First-principles data

At the DFT (PBE) level, Co₂AsO₆ (P4₂/mnm) shows a max. atomic moment of 0.35 μB, a μ0M of 0.15 T, a Fermi-level spin polarization magnitude of 65 % and an energy change from FM to the most stable non-FM ordering of 11 meV per magnetic atom.
According to DFT (PBE), Ba2NiWO6 (Fm-3m) has a max. atomic moment of 1.56 μB, a μ0M of 0.00 T and an energy change from FM to the most stable non-FM ordering of -45 meV per magnetic atom. When Ba2NiWO6 (Fm-3m) is measured, the ordered moment is 2.3 μB (perovskite, for Ni, neutron diffraction).